Simulation summary

Q: What does HSE06 on r2SCAN geometries give for a Ga atom (bonded to 4 O; 3.68 Å from the defect) at an O vacancy holding two H (charge 0; as two H on metals; the missing O was bonded to 3 Ga; nearest metals Ga at 1.9 Å, Ga at 2.1 Å, Ga at 2.6 Å, Ga at 3.0 Å and Ga at 3.4 Å) in amorphous Ga-Zn-O with Ga:Zn = 5:1 (remark: such values missed their lab check; a learned potential made the glass)?
A: The ⁷¹Ga QCC (C_Q) is -19.0 MHz.

Q: What does r2SCAN meta-GGA give for a Zn atom (bonded to 4 O at 1.88 to 2.13 Å) in amorphous In-Zn-O with In:Zn = 1:3 (pristine structure from quench run 5) (remark: such values missed their lab check; a learned potential made the glass)?
A: The C_Q(⁶⁷Zn) is 25.6 MHz and the asymmetry parameter of the nuclear quadrupole interaction is 0.67.

Task: estimate the HSE06 hybrid DFT result for the Al–Ca complex (AlGa–CaGa) in β-gallium oxide (charge +1, spin 1, on the Ga site with 6 O at a mean 2.00 Å and the Ga site with 6 O at a mean 2.00 Å, about C1 symmetry, nucleus: Ga with 4 O at 1.80 to 1.92 Å, 3.86 Å from the atom with the most spin) (remark: the isotropic part lacks core polarization).
Answer: Fermi contact term for ⁶⁹Ga -36.6 MHz and anisotropic part (A∥ − a_iso)/2 of the ⁶⁹Ga hyperfine interaction 0.94 MHz

Q: What does DD-RSH-CAM give for a Ru substitutional on Mg (RuMg) in ordered Mg0.75Cd0.25Te (space group No. 215) (alloy with an ordered atomic arrangement) (remark: spin-orbit coupling matters here, and is left out; less sure for a partly filled d or f shell; a charge may not be stable)?
A: The trap level E_t − E_v (2+/+) is 0.04 eV and the trap depth E_c − E_t (2+/+) is 3.32 eV.

Q: What does r2SCAN+rVV10 give for the reaction MoO2Cl2 → MoO2Cl* + Cl* (dissociative adsorption) on bare cubic TaN(100), distorted (A = 1.54 nm² per surface cell) (remark: its electronic state is in doubt; other bonds change too; the ideal slab's distortion is peculiar to this cell)?
A: The zero-point vibrational energy (ZPVE) correction to the adsorption energy of the reactant before it reacts is 0.05 eV and the change in the product's energy relative to the separated reactants on including ZPE is 0.06 eV.

Task: estimate the r2SCAN ΔSCF on HSE06 geometries result for an O atom (bonded to 3 Hf at 1.98 to 2.20 Å; 2.8 Å from the defect's centre; 4.6 Å into the amorphous HfO2 from the SiO2/HfO2 interface nearest the channel's upper face) at an O vacancy (charge 0; 3.5 Å into the amorphous HfO2 from the SiO2/HfO2 interface nearest the channel's upper face) in a stack of HfO2/SiO2/Si(001) (remark: atoms' shifts narrowly missed their lab check; one small model of the interface).
Answer: defect-induced shift in the O 1s binding energy of the same atom -0.08 eV

Task: estimate the r2SCAN meta-GGA result for a Ga atom (bonded to 4 O; 2.43 Å from the defect) at interstitial H (charge +1; as a hydroxyl; nearest metals Ga at 2.4 Å, Ga at 2.5 Å, Ga at 2.5 Å, Ga at 2.6 Å and In at 3.2 Å) in amorphous In-Ga-O with In:Ga = 1:1 (remark: not checked against measurements; a learned potential made the glass; without the cell's charged background, about 0.2 eV higher per unit of positive charge; with the core hole its sign may differ).
Answer: initial-state Ga 1s core-level shift (CLS) from the mean Ga binding energy in the defect-free film -0.19 eV and Ga 1s binding energy shift in the initial-state approximation, relative to the same atom without the defect 0.21 eV

Task: estimate the transition-state theory on r2SCAN+rVV10 with PBEsol's prefactor result for a single Au atom adsorbed on Ti(0001) at a biaxial strain of −3% (remark: not checked against measurements; the clean slab's structure differs between functionals; only a scale, as the barrier is under 3 kT).
Answer: adatom hop rate per path along the easy diffusion direction at 25 °C 2.1e+11 s⁻¹, adatom hop rate per path along the easy diffusion direction at 100 °C 3.2e+11 s⁻¹, adatom hop rate per path along the easy diffusion direction at 250 °C 4.9e+11 s⁻¹ and adatom hop rate per path along the easy diffusion direction at 400 °C 6.3e+11 s⁻¹

Q: What does r2SCAN+rVV10 with HSE06 band edges give for interstitial K in MgZnSe2 (space group P-4m2) (an ordered alloy) (remark: the carriers may be the host's own; a lower state may be missing; the host's gap may be too narrow)?
A: The trap level E_t − E_v (+/0) is 2.57 eV and the trap depth E_c − E_t (+/0) is 0.37 eV.

Q: What does HSE06 hybrid DFT give for the N–Y complex (NO–YAl) in α-alumina (space group No. 167) (lowest formation energy configuration for each q) (remark: not checked against measurements)?
A: The change in charged-state formation energy at E_F = VBM, q = +1, hydrostatic ΔV/V = -1.5% is 377 meV, the change in charged-state formation energy at E_F = VBM, q = +1, hydrostatic ΔV/V = +1.5% is -374 meV, the E_form(ε_biax = -2%) − E_form(ε_biax = 0), (001) plane, q = +1, E_F = E_V is 863 meV, the E_form(ε_biax = +2%) − E_form(ε_biax = 0), (001) plane, q = +1, E_F = E_V is -650 meV, the ΔE_form (-1% strain, uniaxial stress ∥ [100], q = +1, E_F at VBM, most stable orientation) is 110 meV and the ΔE_form (+1% strain, uniaxial stress ∥ [100], q = +1, E_F at VBM, most stable orientation) is -182 meV.

Task: estimate the r2SCAN+rVV10//rev-vdW-DF2 result for the surface reaction C5H5* → cyclo[CCHCHCHCH]* + H* on Mo5Si3(110) (Si termination) (remark: the same calculation in rev-vdW-DF2 missed its lab check).
Answer: activation energy from the adsorbed reactant 0.77 eV

Task: estimate the HSE06 on r2SCAN geometries result for an O atom (bonded to 2 In and 1 Ga; to 3 In and 1 Ga without the defect; 2.12 Å from the defect) at an O vacancy (charge +2; the missing O was bonded to 2 In, 1 Ga and 1 Zn; nearest metals In at 2.4 Å, In at 2.5 Å, Ga at 2.6 Å, Zn at 2.9 Å and Zn at 3.0 Å) in amorphous phase of In-Ga-Zn-O with 3:2:1 cation stoichiometry (remark: such values missed their lab check; a learned potential made the glass).
Answer: ¹⁷O C_Q 5.90 MHz